First-principles data

Compound; System; Theory; Remark; Thermochemical threshold energy at 0 K [eV]
gas-phase reaction e + AlH₃(PH₃) → AlH₂(PH₃) + H⁺ + 2e; -; CCSD(T)//ωB97X-D3(BJ); not checked against measurements; 17.18
gas-phase dissociative ionization e⁻ + ZrCp(NH2) → Zr(NH2)⁺ + Cp + 2 e⁻; -; PBE0-D3(BJ)//ωB97X-D3(BJ); not checked against measurements; 10.54
gas-phase dissociative electron attachment e⁻ + SiCl3(OMe) → SiCl2(OMe)⁻ + Cl; -; r2SCAN-D4//ωB97X-D3(BJ); not checked against measurements; 2.35
electron-impact fragmentation of RuH₃ gas into a rearranged RuH₂⁺ cation and the atomic anion H⁻; -; B2GP-PLYP-D3(BJ)//ωB97X-D3(BJ); not checked against measurements; 9.29
the gas-phase ion-pair formation e⁻ + Hf(NEt2)2 → Hf(NEt2)⁺ + NEt2⁻ + e⁻; -; ωB97M-V//ωB97X-D3(BJ); not checked against measurements; 8.82
dissociative electron ionisation of an isolated WO₂(NH₂)₂ molecule into WO₂(NH₂)⁺, neutral NH₂ and 2 outgoing electrons; -; r2SCAN-D4//ωB97X-D3(BJ); not checked against measurements; 12.83
gas-phase ion-pair formation e⁻ + InCl3(PMe3) → InCl3⁻ + PMe3⁺ + e⁻; -; B2GP-PLYP-D3(BJ)//ωB97X-D3(BJ); not checked against measurements; 6.88
electron-impact ion-pair formation from gas-phase Zr(O)H giving ZrH⁺ and O⁻; -; CCSD(T)//ωB97X-D3(BJ); "not checked against measurements; some of this molecule's thresholds have a large triples correction"; 13.34
gas-phase dissociative attachment (e + TiCl₃(OCH₂CF₃) → OCH₂CF₃⁻ + TiCl₃); -; ωB97M-V//ωB97X-D3(BJ); not checked against measurements; 1.33
dissociative electron attachment to gas-phase Te(NH₂) giving Te⁻ + NH₂; -; B2GP-PLYP-D3(BJ)//ωB97X-D3(BJ); not checked against measurements; 0.35
gas-phase dissociative electron attachment e⁻ + HfF4(NCMe) → HfF3(NCMe)⁻ + F; NCMe: acetonitrile; ωB97M-V//ωB97X-D3(BJ); not checked against measurements; 5.40
electron-impact ion-pair formation from gas-phase In(O₂CH)₃ yielding In(O₂CH)₂⁺ and O₂CH⁻; -; ωB97M-V//ωB97X-D3(BJ); not checked against measurements; 8.17
the gas-phase dissociative electron attachment e⁻ + W(O)Me2 → WMe2 + O⁻; -; ωB97M-V//ωB97X-D3(BJ); "not checked against measurements; a ground state's spin is unsure"; 6.15
the gas-phase dissociative ionization e⁻ + FeI2(CO) → FeI(CO)⁺ + I + 2 e⁻; -; CCSD(T)//ωB97X-D3(BJ); "not checked against measurements; includes a large, rough spin-orbit shift"; 10.29
gas-phase dissociative electron attachment e⁻ + GaF3(OMe2) → GaF2(OMe2) + F⁻; -; r2SCAN-D4//ωB97X-D3(BJ); not checked against measurements; 2.21
gas-phase electron-impact dissociative ionization e + SiH₂ClI → SiH₂I⁺ + Cl + 2e; -; CCSD(T)//ωB97X-D3(BJ); not checked against measurements; 12.17
gas-phase reaction e + YOBr → YO + Br⁺ + 2e; -; r2SCAN-D4//ωB97X-D3(BJ); not checked against measurements; 15.99
gas-phase reaction e + IrClBr₂ → IrBr₂ + Cl⁺ + 2e; -; ωB97M-V//ωB97X-D3(BJ); not checked against measurements; 15.40
gas-phase reaction e + TiBr₃ → TiBr₂ + Br⁺ + 2e; -; PBE0-D3(BJ)//ωB97X-D3(BJ); not checked against measurements; 15.51
gas-phase dissociative electron attachment e⁻ + Rh(acac)3 → Rh(acac)2⁻ + acac; acac: acetylacetonato; PBE0-D3(BJ)//ωB97X-D3(BJ); not checked against measurements; 1.44
gas-phase dissociative electron attachment e⁻ + InMe2 → InMe⁻ + CH3; -; B2GP-PLYP-D3(BJ)//ωB97X-D3(BJ); not checked against measurements; 0.89
BI⁻ + Cl dissociation channel of electron attachment to an isolated BClI molecule; -; CCSD(T)//ωB97X-D3(BJ); not checked against measurements; 3.00
the gas-phase dissociative electron attachment e⁻ + SnCl3(dmae) → SnCl2(dmae) + Cl⁻; dmae: 2-dimethylaminoethoxo; r2SCAN-D4//ωB97X-D3(BJ); not checked against measurements; -0.03
SbH⁻ + F dissociation channel of electron attachment to an isolated SbHF molecule; -; r2SCAN-D4//ωB97X-D3(BJ); not checked against measurements; 2.98